First-principles data

compound & system & functional & remark & bond dissociation energy at 0 K [eV] \\
\hline
gas-phase dissociation InF3(NHMe2) → InF3 + HNMe2 & - & ωB97M-V//ωB97X-D3(BJ) & not checked against measurements & 1.66 \\
gas-phase dissociation YMe2(OH) → YMe2 + OH & - & PBE0-D3(BJ)//ωB97X-D3(BJ) & not checked against measurements & 5.22 \\
gas-phase dissociation Hacnac → CH3NHC(CH2)CHC(O)CH3 + H & parent molecule: 4-methylamino-3-penten-2-one & B2GP-PLYP-D3(BJ)//ωB97X-D3(BJ) & not checked against measurements & 3.85 \\
reaction Al(OH)$_3$(g) → Al(OH)$_2$(g) + OH(g) & - & r²SCAN-D4//ωB97X-D3(BJ) & not checked against measurements & 5.29 \\
unimolecular decomposition of RuOCl4(g) to RuCl4(g) and O(g) & - & r²SCAN-D4//ωB97X-D3(BJ) & not checked against measurements; a ground state's spin is unsure & 3.64 \\
the gas-phase dissociation HNC → NH + C & parent molecule: hydrogen isocyanide & PBE0-D3(BJ)//ωB97X-D3(BJ) & not checked against measurements & 8.97 \\
gas-phase dissociation tBuNH2 → tBu + NH2 & parent molecule: tert-butylamine & r²SCAN-D4//ωB97X-D3(BJ) & not checked against measurements & 3.19 \\
gas-phase dissociation SnMe(OH) → SnMe + OH & - & ωB97M-V//ωB97X-D3(BJ) & not checked against measurements & 3.91 \\
splitting of a free SiH$_2$BrI molecule into neutral SiHBrI and H fragments & - & r²SCAN-D4//ωB97X-D3(BJ) & not checked against measurements & 3.52 \\
gas-phase dissociation InH(NEtMe) → InH + NEtMe & - & ωB97M-V//ωB97X-D3(BJ) & not checked against measurements & 1.04 \\
the gas-phase dissociation IrCp(C2H4)(CO) → IrCp(CO) + C2H4 & - & r²SCAN-D4//ωB97X-D3(BJ) & not checked against measurements; a ground state's spin is unsure & 2.63 \\
splitting of a free IrO$_2$(OH)$_2$ molecule into neutral IrO(OH)$_2$ and O fragments & - & PBE0-D3(BJ)//ωB97X-D3(BJ) & not checked against measurements & 3.14 \\
gas-phase dissociation AlMe2 → AlMe + CH3 & - & PBE0-D3(BJ)//ωB97X-D3(BJ) & not checked against measurements & 1.98 \\
reaction SiO(OH)$_2$(g) → SiO(OH)(g) + OH(g) & - & r²SCAN-D4//ωB97X-D3(BJ) & not checked against measurements & 5.18 \\
gas-phase dissociation InCl2(Me-amd) → InCl2 + Me-amd & Me-amd: N,N'-dimethylacetamidinato & B2GP-PLYP-D3(BJ)//ωB97X-D3(BJ) & not checked against measurements & 3.67 \\
splitting of a free ZrCl$_3$Br molecule into neutral ZrCl$_3$ and Br fragments & - & PBE0-D3(BJ)//ωB97X-D3(BJ) & not checked against measurements & 4.21 \\
gas-phase dissociation SnMe(OH)3 → SnMe(OH)2 + OH & - & CCSD(T)//ωB97X-D3(BJ) & not checked against measurements & 4.03 \\
splitting of a free MoOCl$_3$ molecule into neutral MoOCl$_2$ and Cl fragments & - & PBE0-D3(BJ)//ωB97X-D3(BJ) & not checked against measurements & 3.34 \\
gas-phase dissociation FeCp(SiH3)(CO) → Fe(SiH3)(CO) + Cp & - & ωB97M-V//ωB97X-D3(BJ) & not checked against measurements & 3.13 \\
gas-phase dissociation BH2(OiPr) → BH(OiPr) + H & - & PBE0-D3(BJ)//ωB97X-D3(BJ) & not checked against measurements & 4.24 \\
the gas-phase dissociation Ni(CO)2(OH2) → Ni(CO)2 + H2O & - & ωB97M-V//ωB97X-D3(BJ) & not checked against measurements & 0.49 \\
unimolecular decomposition of AlCl2(OSiH3)(g) to AlCl(OSiH3)(g) and Cl(g) & - & B2GP-PLYP-D3(BJ)//ωB97X-D3(BJ) & not checked against measurements & 4.94 \\
splitting of a free SnHBr molecule into neutral SnH and Br fragments & - & r²SCAN-D4//ωB97X-D3(BJ) & not checked against measurements & 3.38 \\
gas-phase dissociation ReMe3 → ReMe2 + CH3 & - & PBE0-D3(BJ)//ωB97X-D3(BJ) & not checked against measurements & 2.68 \\
the gas-phase dissociation GeMeF → GeF + CH3 & - & PBE0-D3(BJ)//ωB97X-D3(BJ) & not checked against measurements & 2.73 \\
gas-phase dissociation GeH2MeCl → GeH2Cl + CH3 & - & B2GP-PLYP-D3(BJ)//ωB97X-D3(BJ) & not checked against measurements & 3.35 \\
gas-phase dissociation TeH(OMe) → Te(OMe) + H & - & CCSD(T)//ωB97X-D3(BJ) & not checked against measurements & 2.62 \\
splitting of a free SnO(OH)$_2$ molecule into neutral Sn(OH)$_2$ and O fragments & - & PBE0-D3(BJ)//ωB97X-D3(BJ) & not checked against measurements & 2.31 \\
the gas-phase dissociation BCl3(NH3) → BCl3 + NH3 & - & ωB97M-V//ωB97X-D3(BJ) & not checked against measurements & 0.99 \\
the gas-phase dissociation CH2FCH2 → CH2FCH + H & parent molecule: 2-fluoroethyl radical & B2GP-PLYP-D3(BJ)//ωB97X-D3(BJ) & not checked against measurements; a ground state's spin is unsure & 4.59 \\
reaction Sr(O$_2$CH)$_2$(g) → Sr(O$_2$CH)(g) + O$_2$CH(g) & - & B2GP-PLYP-D3(BJ)//ωB97X-D3(BJ) & not checked against measurements & 5.78 \\
the gas-phase dissociation AlMe2(acac) → AlMe(acac) + CH3 & acac: acetylacetonato & ωB97M-V//ωB97X-D3(BJ) & not checked against measurements & 3.90 \\